Simulation summary

With linear response in PBEsol, we obtain for Y₂NbRu₃ (space group P4/mmm, no. 123) an electron-phonon coupling strength of 0.14. With linear response in PBEsol, we obtain for CaTi₄N₅ (space group R-3m, no. 166) an electron-phonon coupling strength of 0.65. Calculations on Li2In (space group Cmcm) with linear response in PBEsol yield an electron-phonon coupling strength of 0.39. Calculations on KBaCu₂P₂ (space group P-3m1, no. 164) with linear response in PBEsol yield an electron-phonon coupling strength of 0.22. With linear response in r2SCAN, we obtain for half-Heusler CuCdSb an electron-phonon coupling strength of 0.32. With linear response in PBEsol, we obtain for Li3Be2GeSi (space group R3m) an electron-phonon coupling strength of 0.59. Calculations on Zr₆PbBi (space group Pm-3, no. 200) with linear response in PBEsol yield an electron-phonon coupling strength of 1.26. With linear response in r2SCAN, we obtain for LiSc₂Al (space group Fm-3m, no. 225) an electron-phonon coupling strength of 0.15.